Formula  Symmetry  Theory  Result
CdB₂O₄  C2, No. 5  HSE06  computed least direct gap 5.22 eV; density 4.31 g/cm³
K₄PdP₂Br₂  Ima2, No. 46  r2SCAN+rVV10  computed least direct gap 1.47 eV
Ba3Fe4MoO12  R3  r2SCAN+U  computed least direct gap 3.55 eV
IrSeBr  P-3  r2SCAN+D4  computed least direct gap 1.20 eV
LaSeCl  Pnma, No. 62  HSE06  computed least direct gap 2.09 eV
Bi₂O₂(SeO₃)  Aem2, No. 39  HSE06  computed least direct gap 3.99 eV
Rb₄CdCl₆  R3̄c, No. 167  r2SCAN+rVV10  computed least direct gap 4.72 eV
SiH₂Br₂  P2₁/m, No. 11  HSE06  computed least direct gap 5.97 eV